[DFT (PBEsol)] cubic MgRuIrGa (F-43m): phonon-limited resistivity at 300 K = 12.4 μΩ cm
[DFT (r2SCAN)] Zr3PtPd2Al3 (P-62m): phonon-limited resistivity at 300 K = 100.5 μΩ cm
[DFT (PBEsol)] tetragonal CaNiSiGe2 (I4mm): phonon-limited resistivity at 300 K = 16.9 μΩ cm
[DFT (PBEsol)] cubic Ir2ZnAl (Fm-3m): phonon-limited resistivity at 300 K = 2.8 μΩ cm
[DFT (r2SCAN)] tetragonal PdGaIn4 (P4/mmm): phonon-limited resistivity at 300 K = 10.9 μΩ cm
[DFT (r2SCAN)] tetragonal MgScNi (I4mm): phonon-limited resistivity at 300 K = 17.3 μΩ cm
[DFT (PBEsol)] tetragonal V2SiSb3 (P-4m2): phonon-limited resistivity at 300 K = 114.3 μΩ cm
[DFT (PBEsol)] trigonal TaVC (P31m): phonon-limited resistivity at 300 K = 33.2 μΩ cm
[DFT (r2SCAN)] hexagonal AuRh3 (P-6m2): phonon-limited resistivity at 300 K = 24.7 μΩ cm
[DFT (PBEsol)] hexagonal Zr4AlAsN2 (P-6m2): phonon-limited resistivity at 300 K = 39.7 μΩ cm
[DFT (PBEsol)] hexagonal Ti4InC2Se (P-6m2): phonon-limited resistivity at 300 K = 16.3 μΩ cm
[DFT (r2SCAN)] Nb2Ti2CN2 (Imm2): phonon-limited resistivity at 300 K = 48.3 μΩ cm
[DFT (r2SCAN)] TiAg5 (P-62m), on the lattice of ScAg5: phonon-limited resistivity at 300 K = 33.5 μΩ cm
[DFT (r2SCAN)] NbAl5 (R-3c): phonon-limited resistivity at 300 K = 13.8 μΩ cm
[DFT (PBEsol)] tetragonal AlLaPt (P4/nmm): phonon-limited resistivity at 300 K = 50.1 μΩ cm
[DFT (PBEsol)] tetragonal BaAgGa6 (P4/mmm): phonon-limited resistivity at 300 K = 23.4 μΩ cm